DFT results

La$_{4}$PdSe$_{2}$S (No. 10) by r2SCAN+rVV10 -> ratio of absorption cross-section to particle volume for a small sphere suspended in water at wavelengths of 400 to 700 nm 21 μm²/μm³, ratio of absorption cross-section to particle volume for a small sphere suspended in water at wavelengths of 700 to 1350 nm 13 μm²/μm³
CaPt3P (P4mm) by DFT-r2SCAN -> ratio of absorption cross-section to particle volume for a small sphere suspended in water at wavelengths of 400 to 700 nm 17 μm²/μm³, ratio of absorption cross-section to particle volume for a small sphere suspended in water at wavelengths of 700 to 1350 nm 4.2 μm²/μm³
LaCuGe$_{2}$ (No. 63) by DFT-r2SCAN -> ratio of absorption cross-section to particle volume for a small sphere suspended in water at wavelengths of 400 to 700 nm 15 μm²/μm³, ratio of absorption cross-section to particle volume for a small sphere suspended in water at wavelengths of 700 to 1350 nm 5.0 μm²/μm³
Ca$_{3}$Pd$_{2}$As$_{4}$ (No. 12) by DFT-r2SCAN -> ratio of absorption cross-section to particle volume for a small sphere suspended in water at wavelengths of 400 to 700 nm 14 μm²/μm³, ratio of absorption cross-section to particle volume for a small sphere suspended in water at wavelengths of 700 to 1350 nm 6.0 μm²/μm³